Relaxed structures from a DFT study of V on W's site at the 1/2⟨111⟩ 71° mixed dislocation in W (Im-3m)

They can include metastable forms and reference structures, such as a clean host or a free molecule. Learned potentials proposed many of the starting structures, and made any amorphous part.

The defect in the dipole's cell (VW608), relaxed in PBEsol with the first 420 atoms held:
609
Lattice="37.532 0 -0.4553 1.2473 31.2353 0.4388 0 0 8.1959" pbc="T T T"
W 36.922 8.81 -0.157
W 33.022 10.916 -0.154
W 36.726 13.341 -0.213
W 33.29 2.059 -0.055
W 29.279 4.149 -0.1
W 21.42 4.219 -0.142
W 37.208 4.397 -0.07
W 25.363 6.362 -0.116
W 33.159 6.452 -0.11
W 17.566 6.561 -0.118
W 29.231 8.595 -0.12
W 21.526 8.669 -0.101
W 25.385 10.83 -0.106
W 17.797 11.057 -0.054
W 29.192 13.066 -0.135
W 21.614 13.177 -0.065
W 37.399 0.061 0.01
W 13.908 8.953 -0.039
W 6.756 9.249 0.12
W 10.371 11.446 0.058
W 6.653 13.708 0.131
W 2.994 11.273 0.212
W 3.523 6.744 0.343
W 3.838 2.419 0.469
W 7.911 0.322 0.568
W 7.907 4.784 0.565
W 15.943 0.062 0.672
W 11.978 2.424 0.666
W 35.546 11.012 0.735
W 35.432 15.554 0.689
W 24.043 4.155 0.781
W 31.907 4.207 0.823
W 16.131 4.413 0.751
W 27.957 6.356 0.797
W 20.171 6.474 0.792
W 35.771 6.537 0.798
W 12.288 6.76 0.789
W 24.091 8.611 0.802
W 31.803 8.641 0.783
W 16.423 8.842 0.838
W 27.934 10.818 0.79
W 20.313 10.959 0.836
W 24.13 13.098 0.822
W 31.718 13.124 0.751
W 35.968 2.169 0.872
W 12.826 11.303 0.92
W 16.62 13.393 0.892
W 16.709 17.959 0.935
W 9.076 9.259 1.008
W 9.16 13.718 0.997
W 12.926 15.843 0.955
W 9.161 18.182 1.005
W 5.337 20.39 1.029
W 12.977 20.359 0.983
W 1.452 22.523 1.033
W 9.16 22.655 1.008
W 13.052 24.835 1.013
W 5.264 24.85 1.003
W 1.271 26.945 0.972
W 9.16 27.111 1.008
W 5.193 29.272 0.968
W 13.122 29.267 1.047
W 5.451 11.428 1.072
W 1.678 13.475 1.123
W 5.385 15.907 1.051
W 1.591 18.018 1.079
W 1.912 8.925 1.174
W 2.36 4.516 1.311
W 6.277 6.861 1.318
W 2.561 0.18 1.399
W 6.558 2.53 1.437
W 37.383 29.07 1.386
W 10.575 0.283 1.526
W 37.806 20.226 1.523
W 37.581 24.701 1.46
W 14.682 2.297 1.61
W 10.719 4.663 1.593
W 34.229 13.221 1.635
W 37.92 15.684 1.569
W 26.66 4.128 1.707
W 18.784 4.309 1.671
W 34.549 4.293 1.742
W 22.768 6.404 1.702
W 30.556 6.389 1.712
W 14.949 6.658 1.708
W 26.66 8.584 1.707
W 18.968 8.748 1.732
W 34.368 8.715 1.682
W 30.483 10.849 1.685
W 22.843 10.88 1.731
W 26.659 13.057 1.709
W 11.452 9.096 1.848
W 15.3 11.17 1.795
W 19.111 13.28 1.779
W 15.421 15.735 1.838
W 7.911 11.514 1.931
W 11.654 13.638 1.864
W 7.902 15.95 1.929
W 11.69 18.141 1.892
W 15.507 20.279 1.878
W 7.886 20.421 1.924
W 4.017 22.598 1.932
W 11.729 22.629 1.912
W 7.863 24.883 1.917
W 3.912 27.032 1.891
W 11.777 27.084 1.933
W 7.839 29.327 1.903
W 4.376 9.074 2.019
W 4.16 13.613 1.998
W 4.102 18.114 1.963
W 15.78 29.173 1.978
W 0.517 11.131 2.072
W 0.861 6.637 2.158
W 35.952 31.177 2.249
W 5.245 0.282 2.342
W 1.129 2.289 2.257
W 5.096 4.655 2.27
W 9.261 2.533 2.429
W 13.256 0.18 2.469
W 17.369 2.176 2.541
W 9.531 6.867 2.54
W 36.726 13.341 2.519
W 32.94 15.429 2.542
W 36.627 17.897 2.471
W 29.279 4.149 2.632
W 21.42 4.219 2.59
W 13.451 4.529 2.555
W 25.363 6.362 2.616
W 33.159 6.452 2.622
W 17.566 6.561 2.614
W 29.231 8.595 2.612
W 21.526 8.669 2.631
W 36.922 8.81 2.575
W 25.385 10.83 2.626
W 33.022 10.916 2.578
W 29.192 13.066 2.597
W 37.399 0.061 2.742
W 33.29 2.059 2.677
W 37.208 4.397 2.662
W 13.908 8.953 2.693
W 17.797 11.057 2.678
W 21.614 13.177 2.667
W 14.137 13.515 2.74
W 17.91 15.619 2.723
W 10.371 11.446 2.79
W 10.42 15.925 2.807
W 14.206 18.062 2.78
W 6.628 18.173 2.849
W 10.435 20.409 2.82
W 6.588 22.644 2.835
W 14.294 22.57 2.815
W 2.66 24.786 2.824
W 10.456 24.877 2.831
W 6.541 27.09 2.815
W 2.529 29.18 2.769
W 10.478 29.326 2.844
W 6.756 9.249 2.852
W 2.994 11.273 2.944
W 6.653 13.708 2.863
W 2.88 15.809 2.904
W 2.798 20.323 2.869
W 14.401 27.02 2.856
W 3.523 6.744 3.075
W 3.838 2.419 3.201
W 7.911 0.322 3.3
W 7.907 4.784 3.297
W 15.943 0.062 3.404
W 11.978 2.424 3.398
W 35.432 15.554 3.421
W 24.043 4.155 3.513
W 16.131 4.413 3.483
W 27.957 6.356 3.529
W 20.171 6.474 3.524
W 35.771 6.537 3.53
W 12.288 6.76 3.521
W 24.091 8.611 3.534
W 31.803 8.641 3.515
W 27.934 10.818 3.522
W 35.546 11.012 3.467
W 31.718 13.124 3.483
W 35.968 2.169 3.604
W 31.907 4.207 3.555
W 16.423 8.842 3.57
W 20.313 10.959 3.568
W 24.13 13.098 3.554
W 16.62 13.393 3.624
W 9.076 9.259 3.741
W 12.826 11.303 3.652
W 9.16 13.718 3.729
W 12.926 15.843 3.687
W 16.709 17.959 3.667
W 9.161 18.182 3.737
W 12.977 20.359 3.715
W 9.16 22.655 3.74
W 13.052 24.835 3.745
W 5.264 24.85 3.735
W 1.271 26.945 3.704
W 9.16 27.111 3.74
W 5.193 29.272 3.7
W 5.451 11.428 3.804
W 5.385 15.907 3.783
W 1.591 18.018 3.811
W 5.337 20.39 3.761
W 1.452 22.523 3.765
W 13.122 29.267 3.779
W 1.912 8.925 3.906
W 1.678 13.475 3.855
W 2.36 4.516 4.043
W 6.277 6.861 4.05
W 2.561 0.18 4.131
W 37.383 29.07 4.118
W 6.558 2.53 4.169
W 37.581 24.701 4.192
W 10.576 0.283 4.258
W 14.682 2.297 4.342
W 10.719 4.663 4.325
W 37.92 15.684 4.301
W 37.806 20.226 4.255
W 26.66 4.128 4.439
W 18.784 4.309 4.403
W 22.768 6.404 4.434
W 30.556 6.389 4.444
W 14.949 6.658 4.44
W 26.66 8.584 4.439
W 34.368 8.715 4.414
W 30.483 10.849 4.417
W 26.659 13.057 4.441
W 34.229 13.221 4.367
W 34.549 4.293 4.474
W 18.968 8.748 4.464
W 22.843 10.88 4.463
W 15.3 11.17 4.526
W 19.111 13.28 4.511
W 11.452 9.096 4.58
W 11.655 13.638 4.596
W 15.421 15.735 4.57
W 11.69 18.141 4.624
W 15.507 20.279 4.61
W 11.729 22.629 4.644
W 7.863 24.883 4.649
W 3.912 27.032 4.623
W 7.839 29.327 4.635
W 7.911 11.514 4.663
W 4.16 13.613 4.73
W 7.902 15.95 4.661
W 4.102 18.114 4.695
W 7.886 20.421 4.656
W 4.017 22.598 4.664
W 11.777 27.084 4.665
W 15.78 29.173 4.71
W 4.376 9.074 4.751
W 0.517 11.131 4.804
W 0.861 6.637 4.89
W 1.129 2.289 4.989
W 5.096 4.655 5.002
W 35.952 31.177 4.981
W 5.245 0.282 5.074
W 13.256 0.18 5.201
W 9.261 2.533 5.161
W 36.627 17.897 5.203
W 17.369 2.176 5.273
W 21.42 4.219 5.322
W 13.451 4.529 5.287
W 25.363 6.362 5.348
W 17.566 6.561 5.346
W 9.53 6.866 5.272
W 29.231 8.595 5.344
W 36.922 8.81 5.307
W 33.022 10.916 5.31
W 29.192 13.066 5.329
W 36.726 13.341 5.251
W 32.94 15.429 5.274
W 33.29 2.059 5.409
W 29.279 4.149 5.364
W 37.207 4.397 5.394
W 33.159 6.452 5.354
W 21.526 8.669 5.363
W 13.908 8.953 5.425
W 25.385 10.83 5.358
W 17.797 11.057 5.41
W 21.614 13.177 5.399
W 37.399 0.061 5.474
W 10.371 11.446 5.522
W 14.137 13.515 5.472
W 17.91 15.619 5.455
W 10.42 15.925 5.539
W 14.206 18.062 5.511
W 14.294 22.57 5.547
W 6.541 27.09 5.547
W 2.529 29.18 5.501
W 6.756 9.249 5.584
W 6.653 13.708 5.595
W 2.88 15.809 5.636
W 6.628 18.173 5.581
W 2.798 20.323 5.601
W 10.435 20.409 5.552
W 6.588 22.644 5.567
W 2.66 24.786 5.556
W 10.456 24.877 5.563
W 14.401 27.02 5.588
W 10.478 29.326 5.576
W 2.994 11.273 5.676
W 3.523 6.744 5.807
W 3.838 2.419 5.933
W 7.911 0.322 6.032
W 7.907 4.784 6.029
W 15.943 0.062 6.136
W 11.978 2.424 6.13
W 24.043 4.155 6.245
W 16.131 4.413 6.215
W 31.803 8.641 6.246
W 35.546 11.012 6.199
W 31.718 13.124 6.215
W 35.432 15.554 6.153
W 35.968 2.169 6.336
W 31.907 4.207 6.287
W 27.957 6.356 6.261
W 20.171 6.474 6.256
W 35.771 6.537 6.262
W 12.288 6.76 6.253
W 24.091 8.611 6.266
W 16.423 8.842 6.302
W 27.934 10.818 6.254
W 20.313 10.959 6.3
W 24.13 13.098 6.286
W 12.826 11.303 6.384
W 16.62 13.393 6.356
W 12.926 15.843 6.419
W 16.709 17.959 6.399
W 12.977 20.359 6.447
W 1.271 26.945 6.436
W 5.193 29.272 6.432
W 9.076 9.26 6.472
W 5.451 11.428 6.536
W 9.16 13.718 6.46
W 5.385 15.907 6.515
W 1.591 18.018 6.543
W 9.161 18.182 6.469
W 5.337 20.39 6.493
W 1.452 22.523 6.497
W 9.16 22.655 6.472
W 13.052 24.835 6.477
W 5.264 24.85 6.467
W 9.16 27.111 6.472
W 13.122 29.267 6.511
W 1.912 8.925 6.638
W 1.678 13.475 6.587
W 2.36 4.516 6.775
W 6.277 6.861 6.782
W 2.561 0.18 6.863
W 6.558 2.53 6.901
W 37.581 24.701 6.924
W 37.383 29.07 6.85
W 10.575 0.283 6.99
W 37.92 15.684 7.033
W 37.806 20.226 6.987
W 14.682 2.297 7.074
W 18.784 4.309 7.135
W 10.719 4.663 7.057
W 34.368 8.715 7.146
W 30.483 10.849 7.149
W 34.229 13.221 7.099
W 26.66 4.128 7.171
W 34.549 4.293 7.206
W 22.768 6.404 7.166
W 30.556 6.389 7.176
W 14.949 6.658 7.172
W 26.66 8.584 7.171
W 18.968 8.748 7.196
W 22.843 10.88 7.195
W 26.659 13.057 7.173
W 19.111 13.28 7.243
W 11.452 9.096 7.312
W 15.3 11.17 7.259
W 11.654 13.638 7.328
W 15.421 15.735 7.302
W 15.507 20.279 7.342
W 7.911 11.514 7.395
W 7.902 15.95 7.393
W 4.102 18.114 7.427
W 11.69 18.141 7.356
W 7.886 20.421 7.388
W 4.017 22.598 7.396
W 11.729 22.629 7.376
W 7.863 24.883 7.381
W 3.912 27.032 7.355
W 11.777 27.084 7.397
W 15.78 29.173 7.442
W 7.839 29.327 7.367
W 4.376 9.074 7.483
W 0.517 11.131 7.536
W 4.16 13.613 7.462
W 0.861 6.637 7.622
W 1.129 2.289 7.721
W 5.096 4.655 7.734
W 35.952 31.177 7.713
W 5.245 0.282 7.806
W 13.256 0.18 7.933
W 9.261 2.532 7.893
W 36.627 17.897 7.935
W 17.369 2.176 8.005
W 13.451 4.529 8.019
W 9.531 6.866 8.004
W 32.94 15.429 8.006
W 14.137 13.515 8.204
W 17.91 15.619 8.187
W 14.206 18.062 8.244
W 2.529 29.18 8.234
W 10.42 15.925 8.271
W 6.628 18.173 8.313
W 2.798 20.323 8.333
W 10.435 20.409 8.284
W 6.588 22.644 8.299
W 14.294 22.57 8.279
W 2.66 24.786 8.288
W 10.456 24.877 8.295
W 14.401 27.02 8.32
W 6.541 27.09 8.279
W 10.478 29.326 8.308
W 2.88 15.809 8.368
W 25.342 1.911 -0.13
V 26.281 24.381 0.174
W 22.37 26.707 0.156
W 22.567 31.055 0.244
W 26.559 28.697 0.286
W 30.725 26.582 0.446
W 30.573 30.954 0.373
W 34.691 28.95 0.457
W 35.304 20.107 0.642
W 34.959 24.602 0.556
W 20.041 2.065 0.736
W 31.66 17.627 0.716
W 31.445 22.165 0.694
W 27.98 1.91 0.811
W 27.918 15.291 0.785
W 24.167 17.605 0.849
W 27.908 19.734 0.784
W 20.4 15.504 0.876
W 20.521 20.069 0.919
W 24.372 22.154 0.865
W 16.852 22.491 0.981
W 20.869 24.579 1.006
W 17.037 26.93 1.043
W 25.113 26.551 1.112
W 21.14 28.94 1.103
W 25.246 30.951 1.188
W 29.261 28.705 1.281
W 33.258 31.059 1.316
W 29.539 24.379 1.395
W 33.46 26.722 1.404
W 33.909 22.313 1.54
W 34.142 17.763 1.591
W 30.369 19.812 1.642
W 22.699 1.97 1.667
W 30.626 1.966 1.747
W 30.435 15.333 1.663
W 26.661 17.526 1.717
W 26.746 22.004 1.693
W 22.895 15.397 1.758
W 19.201 17.846 1.821
W 22.996 19.939 1.792
W 19.397 22.396 1.875
W 23.53 24.478 1.919
W 15.65 24.765 1.922
W 19.689 26.825 1.962
W 23.848 28.804 2.044
W 19.878 31.176 2.042
W 27.911 26.451 2.149
W 27.908 30.913 2.147
W 31.981 28.82 2.247
W 36.145 26.841 2.33
W 36.431 22.428 2.416
W 32.298 24.494 2.371
W 32.826 19.965 2.502
W 25.342 1.911 2.602
W 25.401 15.316 2.639
W 29.166 17.534 2.582
W 29.065 21.993 2.592
W 21.685 17.725 2.705
W 25.451 19.801 2.654
W 18.024 20.182 2.768
W 21.911 22.286 2.753
W 18.254 24.677 2.831
W 26.279 24.371 2.887
W 22.37 26.706 2.889
W 18.452 29.062 2.905
W 26.559 28.701 3.017
W 22.567 31.056 2.976
W 30.574 30.955 3.105
W 30.726 26.583 3.178
W 34.691 28.95 3.189
W 34.959 24.602 3.288
W 31.66 17.627 3.448
W 35.304 20.107 3.374
W 31.445 22.165 3.426
W 27.98 1.911 3.543
W 20.041 2.064 3.468
W 27.918 15.291 3.517
W 27.909 19.733 3.515
W 20.4 15.504 3.608
W 24.167 17.604 3.581
W 24.369 22.147 3.595
W 20.521 20.069 3.65
W 16.852 22.49 3.714
W 20.87 24.58 3.738
W 17.037 26.93 3.775
W 21.14 28.941 3.834
W 25.101 26.57 3.852
W 25.245 30.953 3.919
W 29.261 28.705 4.013
W 33.258 31.059 4.048
W 29.543 24.38 4.127
W 33.46 26.722 4.135
W 34.142 17.763 4.323
W 33.909 22.313 4.271
W 22.699 1.97 4.399
W 30.435 15.333 4.395
W 26.661 17.526 4.449
W 30.369 19.813 4.374
W 26.745 21.986 4.434
W 30.626 1.966 4.479
W 22.895 15.397 4.49
W 22.995 19.937 4.524
W 19.201 17.846 4.553
W 19.397 22.396 4.607
W 23.528 24.478 4.656
W 15.65 24.765 4.654
W 19.69 26.825 4.694
W 23.844 28.81 4.778
W 19.878 31.176 4.774
W 27.91 26.45 4.885
W 27.909 30.913 4.88
W 31.98 28.819 4.979
W 36.431 22.428 5.148
W 32.298 24.494 5.104
W 36.145 26.841 5.062
W 32.826 19.965 5.234
W 25.342 1.911 5.334
W 29.165 17.535 5.314
W 29.065 21.995 5.325
W 25.401 15.316 5.371
W 21.685 17.724 5.437
W 25.449 19.802 5.388
W 18.024 20.182 5.5
W 21.912 22.285 5.484
W 26.287 24.373 5.648
W 18.254 24.678 5.563
W 22.369 26.708 5.621
W 18.452 29.062 5.637
W 26.558 28.703 5.749
W 22.566 31.056 5.708
W 30.573 30.955 5.837
W 30.725 26.581 5.91
W 34.691 28.95 5.921
W 34.959 24.602 6.02
W 35.304 20.107 6.106
W 20.041 2.064 6.2
W 27.918 15.291 6.249
W 31.66 17.627 6.18
W 27.906 19.737 6.25
W 31.445 22.165 6.158
W 27.98 1.91 6.276
W 20.4 15.504 6.34
W 24.167 17.604 6.313
W 24.369 22.148 6.33
W 20.521 20.068 6.382
W 16.852 22.491 6.446
W 20.872 24.579 6.47
W 17.037 26.93 6.507
W 25.105 26.563 6.589
W 21.139 28.941 6.567
W 29.257 28.699 6.747
W 25.245 30.953 6.652
W 33.258 31.059 6.78
W 29.538 24.379 6.862
W 33.46 26.722 6.868
W 33.909 22.313 7.003
W 22.699 1.97 7.131
W 30.435 15.333 7.127
W 34.142 17.763 7.054
W 30.368 19.812 7.105
W 30.626 1.967 7.211
W 22.895 15.397 7.222
W 26.661 17.527 7.181
W 26.741 22.012 7.176
W 19.201 17.846 7.286
W 22.995 19.938 7.257
W 19.398 22.396 7.339
W 23.53 24.478 7.387
W 15.65 24.765 7.386
W 19.69 26.825 7.426
W 23.845 28.808 7.511
W 19.878 31.176 7.506
W 27.902 26.446 7.617
W 27.908 30.912 7.611
W 31.981 28.819 7.711
W 32.299 24.494 7.836
W 36.144 26.841 7.794
W 36.431 22.428 7.88
W 29.165 17.534 8.046
W 32.826 19.965 7.966
W 25.401 15.316 8.103
W 25.45 19.803 8.118
W 29.066 21.99 8.055
W 21.685 17.725 8.169
W 18.024 20.182 8.232
W 21.912 22.285 8.216
W 18.254 24.677 8.295
W 18.452 29.062 8.369
